DFT results

r²SCAN predicts that MgHg2Zn2Te5 (space group R3m) (R3m-ordered, unlike-pair fraction 36%) has a hole effective mass (harmonic mean over directions) of 0.184 m_e and a relative energy taking the R3m atomic ordering with 43% unlike-species pairs as zero of 0.229 meV per atom.